Simulation summary

| Compound | Symmetry | Case | Method | Remark | Result |
|---|---|---|---|---|---|
| Cl-doped 2H-MoSe2 (P63/mmc, 6.25% of Se sites substituted, 2.0×10²¹ cm⁻³) | - | bulk layered structure, periodically repeated neutral impurities, r2SCAN+rVV10 lattice of the pure host, spin-orbit coupling not included | r²SCAN on r²SCAN+rVV10 geometries | not checked against measurements | energy of the conduction valley at 0.25 of the way from K to H relative to the band edge (undoped host) 0.179 eV; change on doping in the energy of the conduction valley at 0.25 of the way from K to H relative to the band edge 0.104 eV; depth of the valence valley at K below the valence band edge (undoped host) 0.323 eV; change on doping in the depth of the valence valley at K below the valence band edge -0.032 eV |
| α-cristobalite SiO2(101) with 4.9 single silanols per nm² | - | reaction O-H* + HfCp(NMe2)3 → O-Hf(NMe2)3* + CpH (first ligand exchange), 1.63 nm² cell | HSE06-D3(BJ)//r²SCAN+rVV10 | not checked against measurements; other bonds change too | energy change on going from the separated reactants to the separated products -2.11 eV; energy of the adsorbed products relative to the separated reactants, before desorption -1.52 eV |
| gas-phase dissociation Ru(allyl)I(CO)3 → Ru(allyl)(CO)3 + I | - | - | r²SCAN-D4//ωB97X-D3(BJ) | not checked against measurements | ΔE_diss(0 K) 2.35 eV |
| 180° domain wall on the (21-30) plane in wurtzite ZnO | - | IDB* with kinks 2.5 u.c. apart, migration step = shift of the existing kinks, -4% biaxial strain ⊥ c | HSE06 on r²SCAN+rVV10 geometries | not checked against measurements; small changes of the gap are unreliable | calculated energy band gap (of a single domain, on the supercell's k-mesh) 2.48 eV; calculated energy band gap (with the walls, on the supercell's k-mesh) 2.49 eV; valence band maximum relative to that of a single domain 0.04 eV; conduction band minimum relative to that of a single domain 0.05 eV |
| aqueous reaction Si(OH)3-NHSiF3 + F⁻ (Si–N cleavage, SiN_x cluster model) | - | with 3 extra explicit water molecules and 1 M etchant, via an associative route | ωB97M-V/SMD//B3LYP-D4 | this method missed its lab check; ωB97M-V's Si-N barriers are far below those from measured etch rates | gas-phase ΔEel part of the activation Gibbs energy at 25 °C -95.5 kJ/mol; implicit-solvent correction to the activation free energy at 25 °C 86.5 kJ/mol; ZPE part of the Gibbs barrier (25 °C) 13.2 kJ/mol; thermal enthalpy contribution to the Gibbs free energy of activation at 25 °C -5.1 kJ/mol; contribution of the entropy of activation to ΔG‡ at 25 °C (−TΔS‡) 68.9 kJ/mol |
| a-Si3N4 with 4.3 NH2/nm² and 4.3 NH/nm² | - | HfCl4 adsorbed on a full inhibitor layer of butanoic acid (bound by nPrCOOH + NH2* → C4H7O2* + NH3; 4.3 per nm²), less one molecule per cell,, surface cell area 1.16 nm² | optB88-vdW//r²SCAN+rVV10 | not checked against measurements; one patch of a glass that a learned potential made; the slab has a lower form | molecular adsorption energy (negative if bound) -1.46 eV |
| monoclinic (P21/c) Hf0.5Zr0.5O2 with Y on 6.25% of the cation sites and compensating vacancies on 1.56% of the O sites | - | clamped to the polar phase's (111) plane at +1% biaxial strain, in its own lowest orientation, one quasi-random Hf15Zr15Y2O63 cell | r2SCAN meta-GGA | not checked against measurements; the monoclinic phase is strongly distorted | calculated energy band gap (counting any defect levels) 4.34 eV |
| CHCHCHCC adsorbed on Si-terminated PtSi(011) (axes b < a < c) | - | - | optB88-vdW//rev-vdW-DF2 | the same calculation in rev-vdW-DF2 missed its lab check; the surface itself rearranges | E_f (vs. CH4(g), H2(g)) 6.78 eV |
| trifluoroacetylacetone (enol) adsorbed on Si(100)-(2×1), with one H on each dimer atom | - | molecular adsorbate, areal density 0.85 nm⁻² | HSE06-D3//r²SCAN+rVV10 | not checked against measurements; at best metastable, as a reacted form is lower in r2SCAN+rVV10 | energy of adsorption, negative when adsorption is favorable -0.39 eV |
| amorphous 2:1:3 indium-gallium-zinc oxide | - | Zn atom (bonded to 4 O; to 5 O without the defect; 2.30 Å from the defect) at interstitial H (charge -1; as a hydroxyl; nearest metals Zn at 2.3 Å, Zn at 2.4 Å, Zn at 2.5 Å, In at 2.5 Å and Zn at 2.7 Å) | HSE06 on r²SCAN geometries | such values missed their lab check; a learned potential made the glass; it may ionize in a larger cell; metals trap two of the electrons, and in HSE06 such forms are almost never as stable as charge +1; includes a lasting rearrangement of the glass | C_Q(⁶⁷Zn) 14.0 MHz |
| AlN (aluminium nitride) | P63mc, #186 | wurtzite, (10-10)[-12-10] shear, all other stress components relaxed | r2SCAN meta-GGA | - | shear-induced dilatation at 1.4% shear strain 0.0 %; shear-induced dilatation at 3.5% shear strain 0.0 %; shear-induced dilatation at 7% shear strain -0.1 %; shear-induced dilatation at 10.5% shear strain -0.3 %; shear-induced dilatation at 14% shear strain -0.7 %; shear-induced dilatation at 17.5% shear strain -1.2 % |
| polar Pca2₁ phase of Hf0.5Zr0.5O2 with 18.8 cat.% Fe and compensating vacancies on 4.69% of O sites | - | fully relaxed, one Hf13Zr13Fe6O61 SQS, uniform shift-across (SA) switching path through Pbcm, O passing through the cation planes | DFT-LDA | not checked against measurements; an electronic state is unsure | ferroelectric switching energy barrier 122.3 meV per formula unit; energy difference between the reversed and initial states at fixed dopant positions 36.1 meV per formula unit |
| OH⁺ + CoCl + 2e⁻ fragmentation channel of gas-phase CoCl(OH) under electron impact | - | - | ωB97M-V//ωB97X-D3(BJ) | not checked against measurements | Eth (thermochemical, 0 K) 17.02 eV |
| amorphous Ga-Zn oxide (Ga:Zn = 1:2) | - | O atom (neighbours Ga at 1.83 Å (which has 4 O), Zn at 1.93 Å (4 O), Zn at 2.00 Å (4 O); 2.56 Å from the defect) at interstitial H (charge 0; as H on metal; nearest metals Zn at 1.9 Å, Zn at 1.9 Å, Zn at 2.8 Å, Ga at 2.9 Å and Ga at 3.4 Å) | HSE06 on r²SCAN geometries | a learned potential made the glass; the structure isn't a minimum in HSE06; this form is never the stable one in HSE06 | local s spin magnetization inside the PAW sphere 0.001 electrons; p-projected spin density integrated over the atomic PAW sphere 0.038 electrons |
| bare W(110) | - | N atom (in C5H15N2Si; bonded to 2 C and Si, and to W of the surface) of reacted SiMe2(NMe2)2 (split into C5H15N2Si (on W) and CH3 (on W)), coverage 0.88 per nm² | PBEsol ΔSCF on r²SCAN+rVV10 geometries | its lab check passed, but had no case like this; other products may be lower | nitrogen 1s electron binding energy below the Fermi level after calibration against a single experimental peak 399.14 eV |
| elementary step CH3NC(CH3)O* + O* → CH3C(O)NCH2* + OH* on Ru(0001) | - | - | optB88-vdW//rev-vdW-DF2 | not checked against measurements | reaction energy with each species adsorbed separately 0.46 eV |